Computed values

With r2SCAN+rVV10//rev-vdW-DF2, we obtain for the dissociation step *CHCCHCC → *CCHCC + *CH on the (0001) facet of Ru (remark: not checked against measurements) a ΔE of reaction with adsorbates at infinite separation of -0.01 eV.

Calculations on the dissociation of adsorbed CH₃CHCH into adsorbed CH₃CCH and H on Mo(321) with r2SCAN+rVV10//rev-vdW-DF2 (remark: not checked against measurements) yield a ΔE of reaction with adsorbates at infinite separation of -1.09 eV.